First-principles data

2H-molybdenum disulfide in No. 194, rhenium–carbon defect pair (Re(Mo)–C(S)), 2H polytype, at the measured lattice, charge +1, Cs symmetry, atom: the defect's C, with 1 Re and 2 Mo as neighbours / r2SCAN / Einstein frequency along the stiffest axis (all other atoms fixed) 617 cm-1 / Einstein wavenumber along the intermediate principal axis (all other atoms fixed) 610 cm-1 / Einstein-oscillator wavenumber ν̃_E for one atom vibrating along its axis of smallest force constant in an otherwise rigid lattice 570 cm-1
pre-reactive complex of the gas-phase protonolysis reaction Hf(N(CH3)2)4 + H2O2 -> Hf(N(CH3)2)3(OOH) + HN(CH3)2, singlet / ωB97X-D3(BJ) / Hf–N separation for the bond that undergoes scission in the reaction 2.13 angstrom / bond order (Mayer) of the Hf–N bond broken on going from reactants to products 0.80 / H–O separation for the bond that undergoes scission in the reaction 1.02 angstrom / bond order (Mayer) of the H–O bond broken on going from reactants to products 0.85 / r_Hf–O (bond formed during the reaction) 2.51 angstrom / Mayer bond index of the Hf-O bond that the reaction creates 0.33
free-standing Hf0.5Zr0.5O2 slab (parent phase: polar orthorhombic Pca21, orientation: (001), cation layers: 6), polar axis c, Hf and Zr in alternate planes, 1×2 cell, with 2 × (OH⁻ added on the positive face and H⁺ added on the negative face), doped with 2 Sm for Hf and 1 O vacancy per 53 Å² cell, dopants in the outermost cation layer at the polarization's positive face / one-shot HSE06 on r2SCAN+rVV10 orbitals and geometries (remark: not checked against measurements; includes a lasting rearrangement of the host) / Sm doping energy relative to bixbyite Sm2O3 as reactant and monoclinic HfO2 as product -0.440 eV per Sm
amorphous SiO2 bearing 4.1 OH groups per square nanometer, F atom (in F2Si; bonded to Si; one of 2 alike) of the adsorbed product of the step O-H* + O-SiF3* → (O)2SiF2* + HF (earlier: SiF4 binds at O-H and loses F as HF), coverage 0.69 per nm² / PBEsol ΔSCF on r2SCAN+rVV10 geometries (remark: its lab check passed, but had no case like this; one small patch, and a learned potential made the glass; the surface is metastable, as it has a lower form; the product may have lower forms) / BE(F 1s) relative to E_vac of the surface prior to adsorption (single-line experimental calibration) 693.22 eV
free-standing Hf0.5Zr0.5O2 slab (parent phase: polar orthorhombic Pca21, orientation: (111), cation layers: 6), polar axis c, Hf and Zr in alternate planes, 1×2 cell, with 2 × (OH⁻ added on the positive face and H⁺ added on the negative face), doped with 2 Y for Hf and 1 O vacancy per 91 Å² cell, dopants in the outermost cation layer at the polarization's positive face / r2SCAN+rVV10 (remark: not checked against measurements; includes a lasting rearrangement of the host; sensitive to the arrangement of H; the k-mesh can miss a band edge) / ionisation energy of the positively polarised face 6.69 eV / ionisation potential at the negatively polarised face 6.28 eV / electron affinity of the positive polar surface 2.30 eV / electron affinity E_vac − EC on the side with negative bound polarization charge 1.89 eV / calculated bandgap (counting any surface states) 4.4 eV
C54 TiSi2(001)/TiN(111) (N-terminated) coincidence interface with Ti at a substitutional Si site, one antisite atom per 1.38 nm², matched at 7:19 surface cells, rotated by 4.2°, TiN strained by -3.1% and -3.6%, with a the shortest axis and c the longest / r2SCAN (remark: not checked against measurements; an idealized interface, with no sites tried inside the TiN; the fracture surfaces are metastable; the host has moments that may be an artifact; the conductor would break within itself first) / surface segregation energy of an antisite defect in bulk TiSi2 to the TiSi2 fracture surface, negative if bound -1.78 eV
Cl in place of O in the a-ZrO2 stack between TiN(001) electrodes, with an added 5.2 O/nm², 2.1 Å from the electrode's outer plane at interface 1, at a site bonded to 1 Ti + 2 Zr, 8.6×10¹³ per cm² / PBEsol (remark: one site in one model; includes a wider rearrangement of the stack; another form of the defect shifts it differently; only its sign was checked against measurements) / electron injection barrier shift (positive = EWF increase) -0.31 eV
amorphous In-Ga-Zn oxide (In:Ga:Zn = 2:1:3), Zn atom (bonded to 4 O; 2.40 Å from the defect) at an O vacancy (charge +2; the missing O was bonded to 2 Ga and 2 Zn; nearest metals Ga at 1.9 Å, Zn at 2.4 Å, Ga at 2.4 Å, Zn at 2.5 Å and Zn at 3.6 Å) / LAK on r2SCAN geometries (remark: such values missed their lab check; a learned potential made the glass; includes a lasting rearrangement of the glass) / ⁶⁷Zn NMR quadrupolar coupling parameter C_Q -21.3 MHz
Nb at the Σ5 (210)[001] symmetric tilt grain boundary in fcc Rh, substituting on the most open Rh site, one solute atom per 0.81 nm² / r2SCAN (remark: this method missed its lab check) / energy change on moving the solute from a substitutional site in bulk Rh to the segregation site 0.05 eV
monoclinic IGZO in No. 10, manganese substitutional on gallium (Mn(Ga)), Ga and Zn ordered in rows, charge -1, spin 5/2, about Cs symmetry, nucleus: O with 1 Mn at 2.08 Å and 3 In at 2.15 to 2.18 Å, 2.08 Å from the atom with the most spin / HSE06 / p contribution to the site's PAW-sphere spin magnetisation 0.021 electrons
ZrCp(NMe2)3 adsorbed on bare bixbyite Y2O3(111), coverage 0.52 per nm², intact / r2SCAN+rVV10 / total Bader charge summed over the adsorbate atoms, net of nuclear charge -0.19 e / adsorbate-induced shift of the vacuum level -0.15 eV
two-dimensional SiSe monolayer with the SnS-type lattice, in a form with the polar displacement along the diagonal, on its own relaxed lattice / PBEsol (remark: not checked against measurements; the gap closes away from the polar form, so it's sensitive to the k-mesh; the gap closes, so it's sensitive to the k-mesh) / energy relative to the polar phase 15.02 meV per 4-atom cell
hydroxyl-covered anatase TiO2(001) with a terminal OH density of 4.7 × 10¹⁴ cm⁻², surface O atom (bonded to H and 2 Ti, and to Ti of the adsorbate; 1.2 Å below the adsorbate-free surface's top heavy atom) beside the adsorbed product of the step O-Ti(OEt)3* + H2O → O-Ti(OH)(OEt)2* + EtOH (earlier: Ti(OEt)4 monomer binds at O-H and loses OEt as EtOH), coverage 0.78 per nm² / r2SCAN+rVV10 (remark: the real surface's full reconstruction is left out; the product may have lower forms) / bond distance R(O–H) 0.97 angstrom / O-Ti bond length (min) 2.08 angstrom / longest O–Ti bond length 2.44 angstrom / O–Ti bond length to the adsorbate 2.13 angstrom
hydroxylated monoclinic HfO2(-111), with 2.3 terminal OH and 2.3 bridging OH per nm², surface O atom (bonded to 3 Hf, and to Co of the adsorbate; 1.3 Å below the adsorbate-free surface's top heavy atom) beside the adsorbed product of the step O-H* + CoCp2 → O-Co(C5H5)* + CpH, coverage 0.76 per nm² / HSE06 ΔSCF on r2SCAN+rVV10 geometries (remark: its lab check passed, but had no case like this; the product may have lower forms; less sure, as electrons probably drifted into a level that the hole pulls down) / BE(O 1s) relative to E_vac of the surface prior to adsorption (single-line experimental calibration) 535.23 eV / ΔEB(O 1s) relative to the substrate line 0.04 eV
an As vacancy near the interface of Al2O3 on cation-terminated In0.5Ga0.5As(001), 7.9 Å into the In0.5Ga0.5As from interface 1, the upper cation-terminated (001) face of In0.5Ga0.5As against Al2O3, at a site bonded to 2 Ga + 2 In / r2SCAN (remark: one site in one model; one charge is only metastable; the defect moves or rebonds away from this site; not converged with the cell's size; the same calculation in HSE06 missed its lab check) / -1/-3 CTL relative to the In0.5Ga0.5As VBM 0.82 eV / -2/-3 CTL relative to the In0.5Ga0.5As VBM 0.79 eV
Ar at the Σ17 (530)[001] symmetric tilt grain boundary in bcc Mo, one solute atom per 0.87 nm² / RPBE (remark: only its sign in r2SCAN was checked against measurements) / free-surface minus interface segregation energy per solute atom (Rice-Wang, negative = embrittling), with the most stable site on either fracture surface -6.55 eV
cubic silicon carbide in No. 216, Si-site Nb at the 30° C-core Shockley partial, Burgers vector 1/6⟨112⟩, line along ⟨110⟩, glide plane (111), core structure: glide set, with its core atoms paired along the line, one defect per 12.3 Å of line / HSE06 on r2SCAN geometries (remark: the same calculation in r2SCAN missed its lab check in Si) / binding energy to the dislocation in charge state +1 (positive = attractive) 0.94 eV
otherwise unpassivated Ge(001)-(2×1), reaction Ga(CH3)2* → GaCH3* + CH3* (decomposition of an adsorbed fragment; the group's CH3 moves to a surface Ge atom that is three or more bonds from its site, and its Ga atom bonds to a surface Ge atom that is bonded to its site) at neighbouring atoms of two dimers in one row (Ge-Ga(CH3)2 and Ge-CH3), 2.56 nm² cell / RPBE//r2SCAN+rVV10 (remark: not checked against measurements; the surface rearranged as it relaxed) / energy of reaction -0.21 eV / ΔEr (product at best site found) -0.54 eV
wurtzite-phase Al0.67Sc0.33N (0001) layer between two grounded Ti-terminated TiN (111) contacts, 8 cation planes thick, ordered alloy with zigzag chains of the rarer cation, rock-salt TiN strained to fit the film, abrupt single-domain model, with W in place of the metal of the electrode's first plane at its top interface, polarized toward the top interface, planes counted from the interface that the polarization points away from / r2SCAN+rVV10 (remark: not checked against measurements; the electrode is strained by up to 5.6%; an electrode reconstructed) / layer-projected DOS at the Fermi energy, cation layer 7 0.0097 per eV per cation / layer-projected DOS at the Fermi energy, cation layer 8 0.057 per eV per cation
CH3OH* → CH2OH* + H* on Ru(10-15) precovered with 5.9 C2H5/nm², 1.35 nm² cell / harmonic transition-state theory on RPBE//rev-vdW-DF2 (remark: the layer rearranges into a higher form than its reference, and a lower one may exist; the layer rearranges into a lower form than its reference; the layer has a lower arrangement that the search missed; the barrier may be too high, as the path starts above the reactants' lowest state; the search may have missed a lower arrangement of the layer) / log10 kb (s⁻¹ per site, unit coverages) at 300 °C 2.9
near-interface O vacancy at SiO2 on fully relaxed Si0.25Ge0.75(001), 0.1 Å into the Si0.25Ge0.75 from interface 1, total charge 0, reaction: Si-Si + HF → Si-F + H-Si / r2SCAN+rVV10 (remark: one path at one site in one model; an end point may not be fully relaxed; the path dips below its end; not checked against measurements) / FS energy referenced to the separated reactants, neutral site and gas-phase HF -0.33 eV
bare TiN(100), reaction NH3 → NH2* + H* (dissociative adsorption), 1.16 nm² cell / RPBE//r2SCAN+rVV10 (remark: r2SCAN+rVV10 missed its lab check on barriers; its electronic state is in doubt) / forward reaction barrier from the adsorbed state 1.11 eV / transition state energy with respect to the isolated reactants 0.74 eV / reverse activation barrier Ea(rev) 0.08 eV
amorphous Ga-Zn oxide (Ga:Zn = 5:1), Ga atom (with a share of the trapped electrons; neighbours O at 1.89, 1.98 and 2.00 Å; nearest metal Zn at 2.54 Å; 2.34 Å from the defect) at interstitial H (charge -1; as a hydroxyl; nearest metals Zn at 2.3 Å, Ga at 2.3 Å, Ga at 2.4 Å, Ga at 2.7 Å and Ga at 3.0 Å) / LAK ΔSCF on r2SCAN geometries (remark: not checked against measurements; a learned potential made the glass; metals trap two of the electrons; includes a lasting rearrangement of the glass; without the cell's charged background, about 0.2 eV higher per unit of positive charge) / Ga 2p chemical shift in binding energy, referenced to the average of all Ga sites in the defect-free film -0.64 eV
beta-Ga2O3 in C2/m, F on O's site next to a vacancy of Ga, on the Ga site with 4 O neighbours at a mean 1.84 Å and the O site with 3 Ga neighbours at a mean 1.91 Å, net spin 2 μB at charge 0 and 1 μB at charge -1 / r2SCAN (remark: this method missed its lab check) / ε(0/-1) − Ev 0.48 eV / Ec − ε(0/-1) 2.55 eV